MVS gives a bismuth-on-tellurium substitution in Zn₄Se₃Te in Pmm2, #25 (substitution level 1/4) (remark: doubtful) a M_tot per cell of 0.996 Bohr magnetons.
vdW-DF3-opt1 predicts that an antimony-on-silicon substitution in α-Ti₃C₂Si (substitution level 1/8) has a D(E) averaged from about 0.4 eV below to about 0.4 eV above E_F of 0.320 states/eV per atom.
PBEsol gives the (100) face of GdRuSi in P4/nmm, #129 (t_film = 6.3 Å) a magnetization M of 2.37 μB/atom.
HSE06 predicts that the (001) face of Hf₂C in Fd3̄m, #227 (t_film = 13.8 Å) (remark: doubtful: it includes the strain energy of another functional's geometry) has an E_surf of 2.02 J m-2.
LDA gives a sheet of AgC4N3 in Ima2 (2 layers) a calculated energy gap of 3.06 eV.
r²SCAN predicts that a neutral cobalt interstitial in CoIrSi₄ in P4/mmm, #123 (cell size N_atoms = 24) has a D(E) averaged from about 0.4 eV below to about 0.4 eV above E_F of 0.282 states/eV per atom.
r²SCAN predicts that the (010) face of Al₅P₃As₂ in Cm, #8 (t_film = 3.9 Å) has an E_surf of 0.76 J m-2.
PET-OMat-S (machine-learned potential) predicts that a neutral zirconium-on-niobium antisite defect in Zr₄TiNbN₆ in P3m1, #156 (48-site supercell, all Δμ = 0 relative to the elemental phases) has a formation energy of -1.77 eV.
SevenNet-l3i5 (machine-learned potential) predicts that Co₂HfSi₂ in Fmmm, #69 has an atomic volume of 13.4 Å³/atom.
r²SCAN gives the (110) face of Ca₂BiAs in P4/mmm, #123 (t_film = 10.0 Å) a workfunction of 3.77 eV.
Experimentally, bulk Ga0.5In0.5Sb (alloy, F-43m) has a band gap of 0.34 eV. HSE06 gives the (100) face of InGaSb₂ in Pmn2₁, #31 (t_film = 11.1 Å) a calculated smallest valence-to-conduction band gap at the same k-point of 1.136 eV.
r²SCAN gives a palladium-on-iridium substitution (site 2 of 5) in Hf₃VIr₁₂ in P4/mmm, #123 (substitution level 1/24) a substitutional energy of 0.57 eV.
PBEsol gives a magnesium-on-zinc substitution (9-fold site) in Y₃Zn₄Al₇ in C2/m, #12 (substitution level 1/12) a substitutional energy of 0.88 eV.
Experiment gives undoped Al2O3 (phase not stated) a band gap of 9.0 eV. DD-PBE0 predicts that the neutral aluminum vacancy (6-fold site) in Al₂O₃ (aluminium oxide) in P6₃/mmc, #194 (cell size N_atoms = 40) has a calculated max. energy gap near E_F of 4.291 eV, a calculated E_gap (HOMO-LUMO) of 0.000 eV, a M_tot per cell of 3 Bohr magnetons and a maximum spin magnetic moment on a single atom of 0.449 Bohr magnetons.
r²SCAN gives a silicon-on-phosphorus substitution (site 2 of 2) in GaAl₆P₄As₃ in Imm2, #44 (substitution level 1/8) a substitutional energy of 2.84 eV.
r²SCAN predicts that In5GaAs3Sb3 in Pmm2 has a lattice parameter a of 4.423 Å, a b-axis lattice constant of 4.433 Å and a c lattice constant of 18.82 Å.